crystal & system & method & remark & E$_{B}$(Zn 2p3/2) − E$_{B}$(substrate Zn 2p3/2) [eV] & initial-state term of ΔE$_{B}$(Zn 2p3/2) relative to the substrate line [eV] \\
\hline
hydroxylated w-ZnO(0001) with a bridging OH coverage of 5.6 nm⁻² & surface Zn atom (bonded to 3 O, and to N of the adsorbate; 1.3 Å below the adsorbate-free surface's top heavy atom) beside intact adsorbed trisilylamine, coverage 0.92 × 10¹⁴ cm⁻² & r2SCAN ΔSCF on r2SCAN+rVV10 geometries & its lab check passed, but had no case like this; the slab has an unscreened polarization field; the slab's own field lowers the top's lines by roughly 0.2 eV against the substrate's; at best metastable, as a reacted form is lower; a bond of the surface opens & 0.45 & 0.47 \\